r2SCAN predicts that Hf3Pd2In3 (P-62m) has a modulus of rigidity (G) of 49 GPa and a Young's modulus E of 131 GPa.

r2SCAN gives Mg3MoO6 (R-3) a modulus of rigidity (G) of 72 GPa and a Young's modulus E of 185 GPa.